Simulation summary

Q: What does v2-sregTM give for TaMnS4 (No. 10)?
A: The density of states within about 0.4 eV of the Fermi level is 0.431 states/eV per atom, the spin polarisation near the Fermi level is 19.11 % and the largest spin moment on one atom is 3.340 μB.

Q: What does TM give for Ti8PbGe3 (No. 44) (under 5 GPa)?
A: The density of states within about 0.4 eV of the Fermi level is 0.775 states/eV per atom.